Computed values

HSE06 hybrid DFT predicts that RhNi2S4 (space group Imma) has a computed E_gap of 0.00 eV.